Simulation summary

1. SiO2(101) (α-cristobalite, 4.9 single silanols/nm²), band of the O-H stretch of weakly hydrogen-bonded OH bonded to La and Si (mixed with the O-H stretch of weakly hydrogen-bonded OH bonded to Si; one mode per cell) at the reacting site after the step La-O-H* + Hf(NMe2)4 → La-O-Hf(NMe2)3* + HNMe2 (earlier: LaCp3 binds at O-H and loses Cp as CpH, then H2O replaces the grafted group's Cp with OH, releasing CpH (twice)), 1.6 nm² cell: r2SCAN+rVV10 (remark: such values missed their lab check in r2SCAN+rVV10; other bonds also changed, which the equation doesn't show; the product may have lower forms) harmonic wavenumber 3675 1/cm, harmonic wavenumber after deuteration (H → D) 2677 1/cm